DFT results

1. ordered In₀.₅Al₀.₅Sb (F4̄3m): r2SCAN+D3(BJ) (remark: doubtful: it includes the strain energy of another functional's geometry) ΔEf -0.20 eV atom⁻¹